First-principles data

We ran PBEsol on HfTa₂O₆ in I4/mmm, tetragonal and found that its volume is 10 Å³/atom.